First-principles data

- Au1 La2 Li1 O2 Se2 [P-4m2]: r²SCAN+D4 wavenumber of the lowest-lying optical phonon at the Brillouin zone centre (negative if imaginary) 22.36 cm⁻¹, one-third of the trace of the high-frequency dielectric tensor 6.849, directionally averaged long-wavelength refractive index 2.617
- As1 Bi1 O6 Sc2 [R3m]: r2SCAN meta-GGA wavenumber of the lowest-lying optical phonon at the Brillouin zone centre (negative if imaginary) 57.50 cm⁻¹, one-third of the trace of the high-frequency dielectric tensor 4.183, directionally averaged long-wavelength refractive index 2.045
- Ge1 Ni3 [P63/mmc], +2.4% [1-100] uniaxial strain, lateral dimensions fixed: r2SCAN meta-GGA wavenumber of the lowest-lying optical phonon at the Brillouin zone centre (negative if imaginary) 25.37 cm⁻¹
- Rh2 Sn1 Y1 [I4/mmm]: DFT (PBEsol) wavenumber of the lowest-lying optical phonon at the Brillouin zone centre (negative if imaginary) 124.8 cm⁻¹, 300 K lattice-scattering resistivity in the basal plane 42.34 micro-ohm cm, c-axis electron-phonon resistivity at 300 K 6.657 micro-ohm cm, λ 0.230, average distance an electron travels between collisions at 300 K 11.35 nm
- V2Ru3In [P4/mmm]: PET-MAD-S 1.6 (machine-learned potential) wavenumber of the lowest-lying optical phonon at the Brillouin zone centre (negative if imaginary) 82.56 cm⁻¹
- Ru1 W1 [Pmma], constrained to the WPt lattice: PET-OMat-S (machine-learned potential) wavenumber of the lowest-lying optical phonon at the Brillouin zone centre (negative if imaginary) -69.53 cm⁻¹
- Se2 Ta1 Te2 W1 [P3m1]: rev-vdW-DF2 wavenumber of the lowest-lying optical phonon at the Brillouin zone centre (negative if imaginary) 18.08 cm⁻¹
- Au1 Ca1 Zn3 [I4mm]: SOGGA11 wavenumber of the lowest-lying optical phonon at the Brillouin zone centre (negative if imaginary) 43.94 cm⁻¹